{"compound": "wurtzite zinc monoxide", "system": "gallium replacing zinc next to silver replacing zinc (GaZn–AgZn), charge +1, spin 1/2, about C1 symmetry, nucleus: Zn with 4 O at 1.96 to 1.99 Å, 3.07 Å from the atom with the most spin", "method": "DD-PBE0 on HSE06 geometries", "⁶⁷Zn quadrupolar coupling constant C_Q [MHz]": -6.85, "net spin within the atom's Voronoi cell [electrons]": 0.005}